Relaxed structures from a DFT study of N on O's site near the interface of amorphous HfO2 on amorphous InGaZn4O7

They can include metastable forms and reference structures, such as a clean host or a free molecule. Learned potentials proposed many of the starting structures, and made any amorphous part.

A periodic cell (Ga11Hf40In11NO156Zn44, charge +4, net moment 1 μB), relaxed in r2SCAN:
263
Lattice="11 0 0 0 11 0 0 0 26.5684" pbc="T T T"
O 4.479 8.456 0.069
O 3.016 6.355 0.615
O 0.01 7.076 0.626
In 1.38 2.547 0.926
O 9.735 9.445 0.992
O 1.993 9.946 1.08
Zn 0.156 10.752 1.07
O 6.684 8.932 1.172
O 6.17 5.582 1.31
Zn 7.353 7.108 1.254
Zn 2.945 8.322 1.435
O 5.166 0.067 1.466
Zn 5.918 1.857 1.513
O 1.238 4.504 1.518
In 8.014 10.431 1.75
O 10.812 1.523 2.04
Zn 4.422 5.923 2.043
Zn 3.322 0.055 2.105
O 7.775 1.421 2.279
Zn 10.179 7.874 2.273
O 2.588 1.817 2.489
O 5.307 3.329 2.557
O 8.866 4.111 2.676
Zn 6.898 4.372 2.711
Ga 9.26 2.348 2.804
Zn 5.521 9.047 2.839
O 8.427 7.257 2.85
O 4.17 7.737 2.865
Zn 1.416 5.175 3.272
O 3.4 5.387 3.636
Zn 0.943 1.829 3.742
O 0.083 6.518 3.681
O 7.033 9.978 3.693
In 3.678 3.204 3.767
O 10.26 9.191 3.95
O 4.011 10.485 3.92
In 9.009 5.705 4.16
Zn 5.755 0.295 4.403
O 9.928 1.869 4.529
O 1.669 3.508 4.453
O 2.161 8.362 4.533
O 7.052 4.891 4.613
Ga 3.529 6.99 4.671
Zn 8.242 8.78 4.653
Ga 0.39 7.957 4.806
Zn 10.164 10.948 4.762
O 4.996 2.059 5.012
O 1.286 0.3 5.077
Ga 2.742 10.022 5.136
Zn 6.34 3.37 5.47
O 5.04 7.411 5.639
O 8.248 7.19 5.706
Zn 1.019 4.687 5.937
O 10.028 4.957 5.872
Zn 9.537 3.07 6.127
Zn 6.488 6.157 6.091
O 8.862 10.352 6.09
O 2.373 6.11 6.218
O 5.974 10.858 6.379
Ga 1.169 1.366 6.63
O 0.082 7.924 6.603
O 7.737 2.415 6.697
Zn 5.334 8.989 6.715
Zn 4.655 1.323 6.774
O 5.305 4.504 6.838
Ga 7.667 0.504 6.9
O 0.434 3.002 6.932
O 3.283 9.503 6.85
In 9.436 6.563 7.341
O 2.833 1.144 7.377
Zn 10.203 9.567 7.378
Zn 3.677 5.292 7.468
Zn 1.954 7.666 7.564
O 0.048 0.33 7.67
O 7.588 5.515 7.941
O 6.32 8.339 8.306
In 6.541 3.665 8.386
Ga 2.644 10.472 8.43
O 5.196 2.035 8.504
O 7.694 0.28 8.709
Zn 0.61 3.879 8.728
O 10.661 5.562 8.726
O 9.368 8.384 8.727
O 2.571 4.167 8.841
O 3.447 6.913 8.811
O 1.426 9.118 8.817
Zn 3.273 2.377 9.184
Ga 0.209 0.932 9.42
Zn 4.601 8.37 9.389
O 4.184 10.267 9.542
Zn 5.747 0.53 9.553
In 6.692 6.463 9.559
In 7.681 9.346 9.749
O 2.015 0.787 9.791
O 10.695 2.603 9.863
O 5.292 4.914 9.98
Zn 8.242 1.392 10.337
In 10.89 8.934 10.271
O 10.083 10.865 10.344
O 7.319 3.142 10.362
In 3.241 5.507 10.404
Ga 10.248 5.915 10.452
O 8.389 6.136 10.835
O 6.027 8.01 10.811
O 3.969 2.163 11.038
O 0.522 7.114 11.031
O 6.892 10.988 11.044
Zn 5.519 3.366 11.3
In 3.317 0.048 11.45
O 8.883 8.869 11.469
Zn 8.378 4.283 11.571
O 10.381 4.573 11.735
Zn 10.767 2.651 11.825
O 1.578 9.851 11.889
O 2.225 4.62 12.062
O 3.667 6.903 12.053
Zn 2.056 8.002 12.05
O 9.05 1.64 12.171
Zn 9.302 10.656 12.163
Zn 2.668 2.702 12.458
Zn 8.195 7.382 12.475
Ga 5.115 7.993 12.469
O 4.634 9.77 12.524
Zn 6.304 10.785 12.863
Zn 0.57 5.54 12.993
O 5.089 4.053 13.093
O 0.923 1.87 13.204
O 3.636 0.999 13.418
O 6.418 7.048 13.409
O 8.145 4.143 13.505
Zn 3.485 5.227 13.505
Zn 0.959 10.877 13.503
O 6.461 1.635 13.637
Ga 8.177 2.302 13.693
O 1.308 7.285 13.68
O 9.465 6.713 13.804
O 10.142 10.031 13.803
Zn 6.446 5.081 13.95
Zn 10.632 8.188 14.211
O 7.039 9.599 14.242
O 2.949 3.288 14.45
Hf 4.783 2.292 14.586
Zn 3.975 10.369 14.576
O 0.012 4.431 14.674
O 4.365 8.391 14.742
O 9.183 1.434 14.943
O 1.973 10.105 15.023
Hf 1.116 2.873 15.126
Hf 9.284 5.357 15.3
O 3.044 5.951 15.29
Hf 2.431 7.881 15.321
Hf 8.637 10.333 15.266
Hf 6.408 7.852 15.45
O 7.258 5.92 15.589
O 4.755 0.766 15.949
O 5.22 3.872 15.884
O 8.332 3.776 16.124
O 0.496 7.992 16.064
O 8.366 8.364 16.068
O 0.384 1.508 16.401
O 7.586 0.456 16.585
O 10.132 10.1 16.581
Hf 9.013 2.018 16.945
O 2.014 3.504 16.894
Hf 3.54 4.839 16.9
O 5.25 6.553 16.885
O 5.807 9.1 16.957
Hf 1.155 10.395 16.956
O 9.756 6.068 17.149
Hf 6.677 4.647 17.249
O 2.729 8.781 17.173
Hf 9.955 8.094 17.375
Hf 5.808 0.047 17.554
O 7.323 2.747 18.044
O 10.296 3.53 18.024
Hf 4.372 7.967 18.069
O 2.003 0.657 18.209
O 2.986 6.204 18.327
O 4.927 4.252 18.372
O 9.918 1.011 18.496
Hf 0.928 2.31 18.452
O 0.232 9.392 18.609
O 7.627 5.728 18.762
O 4.556 9.914 18.86
O 8.71 8.514 18.987
O 7.261 0.065 19.075
O 5.052 1.509 19.108
Hf 9.562 5.054 19.16
O 2.241 3.727 19.402
O 0.321 6.848 19.418
Hf 9.188 10.519 19.607
O 5.519 7.433 19.723
Hf 7.216 1.972 19.886
Hf 4.171 3.274 19.93
Hf 1.859 5.664 20.031
O 8.662 3.483 20.272
Hf 7.531 7.438 20.255
Hf 0.962 8.75 20.339
Hf 4.278 0.013 20.441
O 0.532 1.901 20.534
O 2.674 7.613 20.632
O 10.925 4.622 20.716
O 2.349 10.334 20.704
O 8.746 1.012 20.91
O 5.979 3.363 20.905
O 8.953 6.264 20.965
O 10.669 10.188 21.071
O 3.367 1.731 21.176
O 3.71 5.052 21.205
O 7.882 9.298 21.28
O 6.039 0.84 21.526
Hf 4.557 7.475 21.523
Hf 9.901 2.591 21.598
O 4.875 9.473 21.733
Hf 1.615 0.834 21.886
O 10.991 7.894 22.1
O 6.463 7.19 22.2
O 1.435 5.855 22.259
Hf 10.319 5.787 22.351
Hf 6.665 10.191 22.568
Hf 6.187 2.663 22.738
O 1.673 3.107 22.906
O 10.839 1.065 23.012
O 8.102 2.337 22.955
Hf 10.144 9.741 23.023
Hf 2.896 4.56 23.062
O 1.454 9.675 23.143
O 10.218 3.932 23.195
O 3.663 7.213 23.31
Hf 1.594 7.607 23.457
O 4.489 3.377 23.636
O 8.152 5.471 23.593
O 8.418 10.719 23.564
N 7.247 4.512 23.763
O 8.976 8.157 23.797
O 2.366 0.944 23.901
O 5.968 1.084 24.096
Hf 7.16 7.305 24.206
O 6.204 9.112 24.36
Hf 0.658 2.314 24.551
O 0.057 6.676 24.552
Hf 8.047 1.219 24.776
O 2.494 5.58 24.775
O 7.475 3.913 25.003
O 10.801 9.691 24.985
Hf 4.09 1.904 25.064
Zn 9.431 4.038 25.062
O 5.679 6.142 25.095
Hf 1.934 10.342 25.175
O 9.69 2.054 25.332
O 2.231 8.298 25.261
Hf 3.922 7.019 25.437
O 3.885 10.945 25.645
O 2.49 2.882 25.72
O 0.206 4.02 25.739
Hf 9.93 8.046 25.766
O 8.151 7.179 26.025
O 0.917 0.862 26.122
O 7.419 0.115 26.314
Zn 5.948 4.524 26.274
Hf 5.633 10.031 26.287
O 5.363 2.694 26.361
Hf 1.178 5.646 26.427

A periodic cell (Ga11Hf40In11NO156Zn44, charge +5), relaxed in HSE06:
263
Lattice="11 0 0 0 11 0 0 0 26.5684" pbc="T T T"
O 4.458 8.482 0.061
O 3.019 6.332 0.579
O 0.031 7.057 0.596
In 1.366 2.521 1.012
O 9.733 9.406 1.004
O 1.981 9.947 1.107
O 6.662 8.925 1.161
Zn 0.148 10.715 1.164
Zn 7.376 7.116 1.257
O 5.161 0.11 1.429
O 6.165 5.619 1.363
Zn 2.936 8.319 1.428
Zn 5.96 1.875 1.525
O 1.177 4.494 1.477
In 8.011 10.394 1.75
Zn 3.334 0.053 2.131
O 10.817 1.504 2.091
Zn 4.402 5.956 2.063
O 7.799 1.384 2.272
Zn 10.194 7.831 2.274
O 2.601 1.812 2.524
O 5.314 3.335 2.561
O 8.86 4.087 2.711
Zn 6.896 4.389 2.75
Ga 9.254 2.33 2.834
O 8.446 7.224 2.848
O 4.137 7.748 2.869
Zn 5.533 9.003 2.867
Zn 1.415 5.168 3.233
O 3.393 5.387 3.638
O 0.095 6.516 3.685
O 7.036 9.952 3.687
Zn 0.948 1.834 3.799
In 3.694 3.21 3.777
O 4.02 10.473 3.929
O 10.272 9.189 3.958
In 9.016 5.694 4.177
Zn 5.756 0.279 4.422
O 1.682 3.525 4.433
O 9.933 1.861 4.549
O 7.067 4.885 4.64
O 2.164 8.357 4.567
Ga 3.517 6.976 4.701
Zn 8.271 8.784 4.672
Ga 0.393 7.952 4.814
Zn 10.182 10.941 4.79
O 5.002 2.072 5.017
O 1.304 0.299 5.104
Ga 2.755 10.015 5.152
Zn 6.355 3.37 5.513
O 5.052 7.418 5.615
O 8.269 7.181 5.711
Zn 1.031 4.682 5.93
O 10.041 4.954 5.875
Zn 9.557 3.067 6.146
Zn 6.495 6.162 6.093
O 8.868 10.354 6.1
O 2.394 6.101 6.226
O 5.991 10.866 6.382
O 0.084 7.913 6.607
Ga 1.188 1.355 6.663
O 7.753 2.411 6.718
Zn 5.345 8.986 6.72
Zn 4.669 1.332 6.782
Ga 7.679 0.507 6.914
O 0.464 2.998 6.935
O 5.327 4.514 6.869
O 3.306 9.509 6.86
In 9.447 6.551 7.344
O 2.852 1.132 7.389
Zn 10.208 9.561 7.382
Zn 3.686 5.287 7.495
Zn 1.956 7.657 7.579
O 0.06 0.325 7.686
O 7.611 5.509 7.965
O 6.331 8.331 8.31
In 6.553 3.674 8.407
Ga 2.665 10.466 8.444
O 5.22 2.043 8.511
O 7.705 0.266 8.716
Zn 0.625 3.881 8.737
O 10.674 5.566 8.732
O 9.368 8.379 8.726
O 3.451 6.907 8.83
O 1.436 9.12 8.82
O 2.591 4.164 8.871
Zn 3.295 2.371 9.198
Ga 0.24 0.922 9.433
Zn 4.617 8.363 9.387
Zn 5.761 0.519 9.545
In 6.72 6.46 9.564
O 4.199 10.26 9.555
In 7.689 9.344 9.746
O 2.042 0.78 9.796
O 10.734 2.591 9.872
O 5.317 4.926 9.998
In 10.883 8.926 10.242
Zn 8.247 1.391 10.348
O 7.333 3.144 10.369
In 3.273 5.505 10.415
O 10.118 10.855 10.35
Ga 10.263 5.923 10.454
O 8.407 6.131 10.838
O 6.053 8.007 10.797
O 0.512 7.139 11.036
O 6.912 10.988 11.042
O 3.989 2.151 11.051
Zn 5.531 3.362 11.307
In 3.342 0.048 11.459
O 8.89 8.871 11.451
Zn 8.414 4.278 11.565
O 10.411 4.579 11.728
Zn 10.791 2.652 11.83
O 1.624 9.873 11.911
O 3.684 6.922 12.041
Zn 2.057 8.01 12.044
O 2.262 4.631 12.074
O 9.073 1.646 12.18
Zn 9.325 10.649 12.15
Ga 5.137 8.003 12.436
Zn 2.705 2.715 12.477
Zn 8.222 7.385 12.465
O 4.651 9.771 12.532
Zn 6.31 10.804 12.856
Zn 0.59 5.54 13.002
O 5.112 4.054 13.109
O 0.961 1.889 13.214
O 3.684 1.014 13.427
O 6.428 7.073 13.397
O 8.174 4.152 13.508
Zn 3.513 5.245 13.504
Zn 0.988 10.888 13.508
O 6.498 1.643 13.657
Ga 8.207 2.314 13.693
O 1.332 7.292 13.686
O 9.491 6.722 13.803
O 10.156 10.056 13.801
Zn 6.479 5.104 13.922
Zn 10.655 8.206 14.191
O 7.051 9.628 14.246
O 2.98 3.296 14.494
Hf 4.815 2.292 14.593
Zn 4 10.383 14.592
O 0.022 4.426 14.681
O 4.389 8.407 14.778
O 9.201 1.481 14.976
O 2.01 10.116 15.033
Hf 1.143 2.875 15.134
Hf 9.297 5.36 15.282
O 3.064 5.969 15.291
Hf 2.454 7.903 15.321
Hf 8.653 10.37 15.256
Hf 6.427 7.883 15.425
O 7.274 5.949 15.569
O 5.232 3.876 15.896
O 4.784 0.775 15.97
O 8.399 8.389 16.013
O 8.317 3.814 16.15
O 0.524 8.059 16.054
O 0.486 1.466 16.384
O 7.592 0.47 16.587
O 10.138 10.137 16.574
O 2.014 3.515 16.92
Hf 3.557 4.822 16.864
O 5.281 6.539 16.893
Hf 1.163 10.421 16.942
Hf 8.979 2.048 16.966
O 5.848 9.092 16.976
O 9.798 6.094 17.129
Hf 6.666 4.69 17.223
O 2.756 8.773 17.186
Hf 9.958 8.132 17.316
Hf 5.83 0.045 17.565
O 10.31 3.532 17.975
O 7.318 2.765 18.059
Hf 4.399 7.968 18.056
O 2.006 0.644 18.259
O 3.005 6.195 18.3
Hf 0.937 2.298 18.45
O 4.929 4.252 18.381
O 9.962 1.051 18.48
O 0.212 9.409 18.603
O 7.655 5.768 18.713
O 8.696 8.567 18.885
O 4.597 9.899 18.874
O 7.305 0.105 19.071
O 5.057 1.491 19.142
Hf 9.565 5.043 19.093
O 2.264 3.71 19.433
O 0.367 6.877 19.487
Hf 9.226 10.553 19.594
O 5.544 7.388 19.722
Hf 7.229 1.992 19.894
Hf 4.19 3.252 19.917
Hf 1.923 5.679 19.975
Hf 7.565 7.484 20.134
O 8.666 3.515 20.239
Hf 0.995 8.784 20.306
Hf 4.253 10.984 20.456
O 0.526 1.937 20.562
O 10.95 4.626 20.64
O 2.731 7.646 20.57
O 2.332 10.358 20.736
O 8.783 1.079 20.899
O 8.945 6.31 20.889
O 5.952 3.267 20.96
O 10.715 10.236 21.068
O 3.74 5.073 21.231
O 8.048 9.305 21.167
O 3.392 1.726 21.264
Hf 4.536 7.39 21.491
O 6.037 0.623 21.571
Hf 9.895 2.659 21.589
O 4.781 9.403 21.689
Hf 1.57 0.845 21.917
O 0.036 7.958 22.074
O 1.491 5.903 22.199
Hf 10.406 5.894 22.153
O 6.523 7.546 22.213
Hf 6.661 9.827 22.474
Hf 5.971 2.349 22.73
O 10.766 1.091 23.03
O 7.915 2.319 23.003
O 1.433 3.165 22.956
O 9.829 4.227 23.048
Hf 2.812 4.501 23.047
Hf 10.12 9.725 22.98
O 7.287 5.247 23.136
O 1.446 9.708 23.182
O 3.688 7.278 23.315
Hf 1.626 7.644 23.449
O 8.341 10.615 23.475
O 4.327 3.229 23.619
N 6.949 4.274 23.771
O 8.973 8.059 23.752
O 2.282 0.982 23.956
O 5.896 1.019 24.296
Hf 7.162 7.263 24.267
O 6.231 9.019 24.426
O 0.111 6.72 24.532
Hf 0.605 2.246 24.643
Hf 8.02 1.085 24.714
O 2.521 5.571 24.726
Zn 9.41 4.068 24.941
O 7.446 4.173 24.952
O 10.728 9.7 24.956
O 5.65 6.127 25.124
Hf 4.021 1.9 25.173
Hf 1.887 10.338 25.213
O 9.579 2.119 25.27
O 2.207 8.304 25.272
Hf 3.914 7.049 25.431
O 0.17 4.052 25.62
Hf 9.959 8.024 25.748
O 3.811 10.934 25.672
O 2.422 2.881 25.813
O 8.196 7.093 26.009
O 0.841 0.84 26.175
O 7.456 0.055 26.314
Hf 5.617 10.063 26.291
O 5.34 2.753 26.378
Zn 5.83 4.566 26.383
Hf 1.179 5.618 26.379

A periodic cell (Ga11Hf40In11NO156Zn44, charge +5), relaxed in HSE06:
263
Lattice="11 0 0 0 11 0 0 0 26.5684" pbc="T T T"
O 4.468 8.499 0.083
O 3.023 6.342 0.588
O 0.055 7.094 0.656
In 1.399 2.543 1.011
O 9.743 9.445 1.038
O 2.001 9.966 1.113
O 6.666 8.953 1.19
Zn 0.169 10.745 1.17
Zn 7.385 7.144 1.287
O 5.177 0.162 1.433
O 6.185 5.639 1.368
Zn 2.946 8.333 1.449
Zn 5.984 1.92 1.51
O 1.165 4.507 1.481
In 8.012 10.43 1.76
Zn 3.354 0.073 2.134
O 10.833 1.532 2.091
Zn 4.413 5.95 2.065
O 7.809 1.418 2.275
Zn 10.204 7.859 2.313
O 2.615 1.827 2.532
O 5.3 3.372 2.536
O 8.865 4.108 2.72
Ga 9.272 2.354 2.836
Zn 6.899 4.402 2.754
O 8.45 7.255 2.882
O 4.151 7.746 2.878
Zn 5.547 8.999 2.905
Zn 1.414 5.174 3.238
O 3.393 5.394 3.64
O 0.096 6.514 3.713
O 7.047 9.972 3.699
Zn 0.957 1.844 3.799
In 3.701 3.225 3.783
O 4.033 10.472 3.928
O 10.29 9.192 3.98
In 9.018 5.704 4.192
Zn 5.764 0.294 4.421
O 1.687 3.532 4.441
O 9.939 1.868 4.551
O 7.066 4.896 4.644
O 2.171 8.361 4.567
Ga 3.522 6.98 4.705
Zn 8.279 8.785 4.674
Ga 0.405 7.95 4.836
Zn 10.188 10.95 4.797
O 5.011 2.083 5.011
O 1.314 0.307 5.101
Ga 2.761 10.02 5.149
Zn 6.364 3.378 5.519
O 5.056 7.426 5.62
O 8.268 7.188 5.727
Zn 1.028 4.687 5.934
O 10.037 4.956 5.889
Zn 6.495 6.169 6.103
O 8.871 10.36 6.103
Zn 9.559 3.068 6.151
O 2.395 6.106 6.228
O 5.99 10.873 6.383
O 0.089 7.911 6.624
Ga 1.192 1.36 6.661
O 7.755 2.414 6.72
Zn 5.344 8.994 6.727
Zn 4.67 1.34 6.778
Ga 7.678 0.51 6.915
O 0.464 2.999 6.938
O 5.324 4.516 6.869
O 3.307 9.518 6.859
O 2.855 1.14 7.391
In 9.443 6.552 7.357
Zn 10.203 9.561 7.385
Zn 3.683 5.287 7.496
Zn 1.955 7.654 7.591
O 0.067 0.322 7.682
O 7.602 5.514 7.972
O 6.326 8.335 8.319
In 6.548 3.677 8.411
Ga 2.661 10.468 8.441
O 5.219 2.045 8.509
O 7.704 0.266 8.716
Zn 0.618 3.879 8.741
O 10.666 5.563 8.74
O 9.366 8.38 8.731
O 3.449 6.905 8.834
O 1.44 9.119 8.828
O 2.585 4.164 8.869
Zn 3.29 2.37 9.193
Ga 0.232 0.92 9.43
Zn 4.611 8.364 9.397
Zn 5.755 0.519 9.542
In 6.708 6.462 9.573
O 4.194 10.262 9.553
In 7.685 9.343 9.748
O 2.033 0.779 9.793
O 10.722 2.587 9.869
O 5.309 4.922 9.998
In 10.884 8.925 10.246
Zn 8.241 1.389 10.344
O 10.111 10.851 10.348
O 7.326 3.141 10.369
In 3.265 5.5 10.414
Ga 10.253 5.921 10.461
O 8.397 6.13 10.843
O 6.039 8.004 10.808
O 3.979 2.146 11.046
O 0.505 7.135 11.037
O 6.905 10.983 11.038
Zn 5.521 3.353 11.301
In 3.328 0.043 11.451
O 8.882 8.867 11.456
Zn 8.403 4.276 11.566
O 10.4 4.574 11.731
Zn 10.778 2.647 11.827
O 1.61 9.863 11.908
O 3.671 6.912 12.043
Zn 2.045 8.001 12.047
O 2.249 4.62 12.07
Zn 9.32 10.645 12.15
O 9.063 1.638 12.175
Zn 2.692 2.708 12.474
Zn 8.205 7.383 12.471
Ga 5.119 7.997 12.45
O 4.636 9.768 12.529
Zn 6.302 10.789 12.848
Zn 0.583 5.525 13.006
O 5.094 4.04 13.101
O 0.946 1.878 13.209
O 3.656 1.008 13.417
O 6.413 7.054 13.397
O 8.16 4.14 13.505
Zn 3.504 5.238 13.494
Zn 0.978 10.877 13.507
O 6.482 1.629 13.646
Ga 8.19 2.302 13.686
O 1.315 7.282 13.687
O 9.473 6.712 13.809
O 10.145 10.044 13.803
Zn 6.462 5.086 13.92
Zn 10.642 8.194 14.188
O 7.034 9.608 14.238
O 2.962 3.285 14.502
Hf 4.797 2.273 14.581
Zn 3.983 10.369 14.578
O 0.007 4.411 14.679
O 4.373 8.387 14.753
O 9.184 1.459 14.963
O 1.997 10.103 15.032
Hf 1.122 2.854 15.131
Hf 8.632 10.351 15.249
Hf 9.285 5.345 15.282
O 3.045 5.958 15.275
Hf 2.442 7.892 15.32
Hf 6.402 7.859 15.427
O 7.26 5.932 15.569
O 5.217 3.861 15.871
O 4.765 0.75 15.953
O 8.374 8.374 16.014
O 8.304 3.796 16.138
O 0.51 8.057 16.057
O 0.464 1.442 16.382
O 7.565 0.451 16.568
O 10.112 10.126 16.583
Hf 3.534 4.793 16.833
O 1.989 3.493 16.916
O 5.256 6.523 16.884
Hf 1.142 10.401 16.943
Hf 8.963 2.024 16.95
O 5.817 9.064 16.973
O 9.797 6.082 17.133
Hf 6.644 4.668 17.211
O 2.747 8.756 17.182
Hf 9.933 8.124 17.309
Hf 5.806 0.015 17.551
O 10.287 3.504 17.944
O 7.298 2.743 18.035
Hf 4.373 7.938 18.072
O 1.979 0.626 18.262
O 4.899 4.23 18.347
O 2.978 6.172 18.273
O 9.931 1.035 18.485
Hf 0.912 2.281 18.453
O 0.206 9.383 18.612
O 7.63 5.738 18.692
O 8.693 8.54 18.892
O 4.58 9.869 18.88
O 7.292 0.066 19.049
O 5.03 1.451 19.101
Hf 9.525 4.998 19.067
O 2.246 3.69 19.418
O 0.376 6.88 19.588
Hf 9.219 10.525 19.601
O 5.541 7.363 19.732
Hf 7.217 1.949 19.859
Hf 4.171 3.216 19.881
Hf 1.952 5.665 19.968
Hf 7.546 7.476 20.143
O 8.653 3.481 20.22
Hf 1 8.773 20.325
Hf 4.249 10.97 20.45
O 2.769 7.646 20.537
O 0.5 1.924 20.569
O 10.952 4.596 20.585
O 2.332 10.356 20.756
O 8.761 1.052 20.902
O 5.94 3.222 20.874
O 8.913 6.272 20.865
O 7.985 9.299 21.148
O 10.695 10.209 21.079
O 3.383 1.722 21.242
O 3.73 5.047 21.215
O 6.035 0.657 21.549
Hf 4.554 7.395 21.516
Hf 9.856 2.64 21.598
O 4.806 9.404 21.696
Hf 1.581 0.864 21.914
Hf 10.435 5.887 22.05
O 0.036 7.953 22.119
O 1.509 5.907 22.2
O 6.541 7.489 22.257
Hf 6.664 9.902 22.475
Hf 6.019 2.418 22.698
O 6.62 4.649 22.906
O 10.786 1.094 23.043
O 7.941 2.355 23.001
O 1.456 3.174 22.96
O 9.815 4.278 23.005
Hf 10.166 9.751 23.028
Hf 2.829 4.516 23.052
O 1.447 9.706 23.204
O 3.687 7.273 23.323
Hf 1.616 7.627 23.488
O 8.368 10.65 23.465
O 4.369 3.264 23.615
N 7.282 5.074 23.807
O 8.998 8.133 23.809
O 2.312 0.994 23.953
O 5.917 1.046 24.234
Hf 7.189 7.372 24.305
O 6.218 9.103 24.428
Hf 0.64 2.253 24.649
O 0.133 6.758 24.627
Hf 8.02 1.114 24.704
O 2.518 5.597 24.731
O 7.496 4.286 24.801
Zn 9.443 4.057 24.915
O 10.765 9.742 25.01
Hf 4.078 1.926 25.16
O 5.677 6.196 25.157
Hf 1.92 10.359 25.223
O 9.598 2.129 25.261
O 2.242 8.334 25.284
Hf 3.918 7.069 25.449
O 0.202 4.062 25.605
O 3.843 10.969 25.678
O 2.48 2.895 25.818
Hf 9.981 8.071 25.81
O 8.214 7.151 26.052
O 0.88 0.871 26.189
O 7.462 0.077 26.309
O 5.457 2.786 26.322
Hf 5.625 10.081 26.32
Zn 5.893 4.61 26.36
Hf 1.176 5.649 26.39
